Simulation summary

VSnSe4 (space group P2/m), sheet, 1 layer
functional: DFT-LDA
E_vac − EF: 5.63 eV

SiMoN2H4 (space group Amm2), 2D sheet, 2L
functional: rev-vdW-DF2
thickness d from the bottommost to the topmost atom: 7.827 angstrom
average interlayer distance d: 4.591 angstrom

Ga3AsSb2 (space group Cmc21), (110) surface, 8.3 Å film
functional: r²SCAN
EA: 3.73 eV

intermetallic NbMo(010) surface (space group Cmmm), 4.5 Å thick film
functional: GGA-PBE
E_vac − EF: 4.19 eV